Compound & Space group & Functional & avg. NN distance at the Al site (6 neighbors) [Å] \\
\hline
monoclinic Al$_{4}$Se$_{3}$S$_{2}$ & C2/m & r²SCAN & 2.583 \\